1. HfTa$_{3}$N$_{6}$ (101) (space group P2$_{1}$/m): r2SCAN electron work function 4.98 eV
2. MnCo5Ga2 (space group I4/mmm), (101) surface: r2SCAN electron work function 4.31 eV
3. GaTi$_{3}$N$_{2}$ (10-10) (space group P6$_{3}$/mmc): r2SCAN electron work function 3.56 eV
4. Zr$_{3}$Tc$_{2}$Zn (10-10) (space group P-3m1): r2SCAN electron work function 3.57 eV
5. Lu$_{3}$Mn$_{4}$Ge$_{4}$ (121) (space group Immm): r2SCAN electron work function 3.99 eV
6. SrMg$_{5}$Sn$_{2}$ (103) (space group Immm): r2SCAN electron work function 3.94 eV
7. Fe$_{2}$NiB (111) (space group Pnma): r2SCAN electron work function 4.15 eV
8. Mn2RuAl3 (space group Pmma), (100) surface: r2SCAN electron work function 4.70 eV
9. Y2Ru (space group Pnma), (100) surface: r2SCAN electron work function 2.83 eV
10. SrCo$_{2}$GeN (112) (space group Cmcm): r2SCAN electron work function 3.39 eV
11. Y3Ni2Ga7 (space group Cmmm), (151) surface, no spin: r2SCAN electron work function 3.94 eV
12. Mg$_{2}$Rh$_{3}$Bi (01-12) (space group P-3m1): r2SCAN electron work function 4.32 eV
13. BaAu$_{2}$Cd$_{5}$ (103) (space group Immm): r2SCAN electron work function 3.46 eV
14. Sm3Co2Ge4 (space group C2/m), (20-3) surface: r2SCAN electron work function 3.45 eV
15. TaW$_{3}$ (010) (space group Immm): r2SCAN electron work function 4.78 eV
16. CaPrNi$_{2}$O$_{6}$ (12-1) (space group P2$_{1}$/m): r2SCAN electron work function 6.15 eV